Computed values

Compound, Symmetry, Case, Method, Remark, Result
Y2MnGa3, P63/mmc, "(10-10) surface, 14.3 Å film", HSEsol, -, E_vac − EF 3.13 eV
Hf3Ti2Se9Te, "P3m1, #156", "Ta_Hf (site 1 of 3), 1 in 9", r2SCAN, doubtful: it includes the strain energy of another functional's geometry, ΔE_sub 2.23 eV
ScPd14Zn, "P4/mmm, #123", "neutral Zn_Pd (site 3 of 5), 32-atom cell", r2SCAN, -, "avg. 1NN radial relaxation around the defect (+ outward, − inward) -0.024 angstrom; largest host-atom relaxation distance 0.045 angstrom"
Zr2Co2Al, P4/mbm, "neutral Al-on-Zr antisite, 30-atom cell", HSEsol, -, electronic density of states near the Fermi level (within about 0.4 eV) 0.598 states/eV per atom
TiTaGe(001) surface, "I4/mmm, #139", 14.1 Å film, r2SCAN, -, electronic density of states near the Fermi level (within about 0.2 eV) 0.602 states/eV per atom
α-VIr(100) surface, "Cmmm, #65", 5.8 Å film, r2SCAN, -, electronic density of states near the Fermi level (within about 0.2 eV) 0.994 states/eV per atom
LaP2, "Cc, #9", -, r2SCAN+D4, doubtful: it includes the strain energy of another functional's geometry, heat of formation -1.29 eV/atom
In6AlGaPtO8, "F-43m, #216", -, r2SCAN, doubtful, hole effective mass (harmonic mean over directions) 1.818 m_0
CsRbH2Cl4(100) surface, "I422, #97", 10.7 Å film, HISS+SOC, -, electron affinity (EA) 1.24 eV
Ba3SrAu4, "Im-3m, #229", "neutral V_Au, 32-atom cell", HSE06, -, electronic density of states near the Fermi level (within about 0.4 eV) 0.657 states/eV per atom
HfPt2NiSi4, "Pm, #6", "Pd_Pt (9-fold site), 1 in 8", r2SCAN, -, ΔE_sub 0.41 eV
Sc5Co4Pd(110) surface, "P4/mmm, #123", 8.7 Å film, r2SCAN, -, surface energy σ 1.80 J/m²